Computed values

formula	space group	functional	hole mass (harmonic mean over directions) [m_e]
Sn₂HfSiO₈	Immm, no. 71	r2SCAN+D3(BJ)	1.635